First-principles data

HSE06 hybrid DFT gives C_i near the SiO₂/4H-SiC(112̄0) interface (0.9 Å into the amorphous SiO2 from interface 1, bonded to 1 C + 1 O at charge +2, bonded to 1 O at charge -2) (remark: one site in one model; includes a wider rearrangement of the stack; the defect moves or rebonds away from this site; this method missed its lab check) a thermodynamic charge-state transition energy (+2/0) measured from the valence band top of 4H-SiC of 0.39 eV, an EC − E(+2/0) for 4H-SiC of 2.74 eV, an ε(+2/0) − E_VBM, a-SiO₂ of 2.78 eV and an E_CBM(a-SiO₂) − ε(+2/0) of 4.69 eV.